At the LC-ωPBE-D3(BJ)/SMD//B3LYP-D4 level, the aqueous oxidation of the Ge-Si bond of Ge(OSiH3)(SiH3)2-SiH3 (a cluster model of SiGe under its native oxide) by H2O2 (3 further explicit waters, etchant at 1 mol/L, multistep oxidation) (remark: this method missed its lab check; ωB97M-V's barriers for Ge and SiGe are far above those from measured etch rates) shows a ΔG‡ at 25 °C (maximum rise in G from the reactants or any prior minimum) of 127.4 kJ/mol and a log10 of the per-bond transition state theory rate in s⁻¹ at 25 °C in 1 M etchant of -9.5. According to PBE0-D3(BJ)/SMD//B3LYP-D4, Ge-O cleavage by aqueous acetic acid in a Ge(OH)3-OGe(OH)3 cluster representing GeO2 (3 further explicit waters, etchant at 1 mol/L, associative path) (remark: this method missed its lab check) has a ΔG‡ at 25 °C (maximum rise in G from the reactants or any prior minimum) of 42.9 kJ/mol and a log10 of the per-bond transition state theory rate in s⁻¹ at 25 °C in 1 M etchant of 5.3. According to ωB97M-V/SMD//B3LYP-D4, the HF-aided aqueous reaction of water with the SiO2 model cluster Si(OSiH3)2F-OSiH3 that breaks the Si–O bond (3 further explicit waters, etchant at 1 mol/L, an alternative to the lowest path found, associative path) (remark: this method missed its lab check) has a ΔG‡ at 25 °C (maximum rise in G from the reactants or any prior minimum) of 69.9 kJ/mol. According to ωB97M-V/SMD//B3LYP-D4, the aqueous cleavage of the W-O bond of WO2(OH)-OWO2OH (a cluster model of WO3) by HF (3 further explicit waters, etchant at 1 mol/L, a path on which the metal first binds the new group) (remark: this method missed its lab check; the metal has fewer neighbors than in many solids, so may react far more easily than its film; the metal may hold too few waters; ωB97M-V's barriers on metals are below measured ones; forms with a further bridge, which can be much lower, were left out) has a ΔG‡ at 25 °C (maximum rise in G from the reactants or any prior minimum) of 46.6 kJ/mol and a log10 of the per-bond transition state theory rate in s⁻¹ at 25 °C in 1 M etchant of 4.6. According to ωB97M-V/C-PCM//B3LYP-D4, Si–C bond cleavage in Si(OH)3-CH2SiH3 (SiC or SiCO cluster model) via acid hydrolysis with H3O⁺ in water (2 further explicit waters, etchant at 1 mol/L, dissociative path) (remark: this method missed its lab check; probably too high, as the hydronium must stay beside the bond) has a ΔG‡ at 25 °C (maximum rise in G from the reactants or any prior minimum) of 145.1 kJ/mol and a log10 of the per-bond transition state theory rate in s⁻¹ at 25 °C in 1 M etchant of -12.6. According to ωB97M-V/SMD//B3LYP-D4, the aqueous oxidation of the Ge-Si bond of Ge(OSiH3)3-SiH3 (a cluster model of SiGe under its native oxide) by H2O2 (3 further explicit waters, etchant at 1 mol/L, multistep oxidation) (remark: this method missed its lab check; ωB97M-V's barriers for Ge and SiGe are far above those from measured etch rates) has a ΔG‡ at 25 °C (maximum rise in G from the reactants or any prior minimum) of 78.7 kJ/mol, a log10 of the per-bond transition state theory rate in s⁻¹ at 25 °C in 1 M etchant of -1.0 and a log_10 of the second-order transition-state theory rate constant per bond in M⁻¹ s⁻¹ (25 °C, dilute limit) of -1.0. At the ωB97M-V/C-PCM//B3LYP-D4 level, HF-mediated Si–N bond breaking with H3O⁺ participation in the Si(NH2)3-NHSiF3 cluster model of SiN_x in aqueous media (3 further explicit waters, etchant at 1 mol/L, its parts already together, an alternative to the lowest path found, associative path) (remark: this method missed its lab check; ωB97M-V's Si-N barriers are far below those from measured etch rates) shows a ΔG‡ at 25 °C (maximum rise in G from the reactants or any prior minimum) of 100.9 kJ/mol. According to LC-ωPBE-D3(BJ)/SMD//B3LYP-D4, the aqueous cleavage of the Si-N bond of Si(NH2)2F-NHSiH3 (a cluster model of silicon nitride) by HCl (3 further explicit waters, etchant at 1 mol/L, its parts already together, an alternative to the lowest path found, associative path) (remark: this method missed its lab check; ωB97M-V's Si-N barriers are far below those from measured etch rates) has a ΔG‡ at 25 °C (maximum rise in G from the reactants or any prior minimum) of 122.6 kJ/mol. According to PBE0-D3(BJ)/SMD//B3LYP-D4, the oxidation of the Si–Si bond in the silicon cluster model SiH2(OH)-Si(OH)3 by HO2⁻ in aqueous solution (3 further explicit waters, etchant at 1 mol/L, an alternative to the lowest path found, multistep oxidation) (remark: this method missed its lab check) has a ΔG‡ at 25 °C (maximum rise in G from the reactants or any prior minimum) of 40.0 kJ/mol. According to PBE0-D3(BJ)/SMD//B3LYP-D4, the aqueous reaction SiH3-OH + H3PO4 (Si-O bond cleavage) (3 further explicit waters, etchant at 1 mol/L, associative path) (remark: this method missed its lab check) has a ΔG‡ at 25 °C (maximum rise in G from the reactants or any prior minimum) of 54.8 kJ/mol and a log10 of the per-bond transition state theory rate in s⁻¹ at 25 °C in 1 M etchant of 3.2. At the PBE0-D3(BJ)/SMD//B3LYP-D4 level, Si–C bond cleavage in the SiC or SiCO cluster model Si(OH)3-CH2CH2SiH3 by F⁻ in aqueous solution (3 further explicit waters, etchant at 1 mol/L, associative path) (remark: this method missed its lab check) shows a ΔG‡ at 25 °C (maximum rise in G from the reactants or any prior minimum) of 162.6 kJ/mol and a log10 of the per-bond transition state theory rate in s⁻¹ at 25 °C in 1 M etchant of -15.7. At the PBE0-D3(BJ)/SMD//B3LYP-D4 level, aqueous acid attack by H3O⁺ on cluster-modeled SiO2 (SiF3-OSiF3) with hydrolytic Si-O bond rupture (3 further explicit waters, etchant at 1 mol/L, an alternative to the lowest path found, associative path) (remark: this method missed its lab check; the vibrations don't confirm a saddle; probably too high, as the hydronium must stay beside the bond) shows a ΔG‡ at 25 °C (maximum rise in G from the reactants or any prior minimum) of 67.5 kJ/mol.